Simulation summary

rock-salt CsCl (space group Fm-3m), (001) surface, 3.4 Å film
functional: HSE06@PBE
ionisation energy: 6.65 eV
experimental value: CsCl (Pm-3m): ionisation energy = 7.71 eV (photoelectric threshold)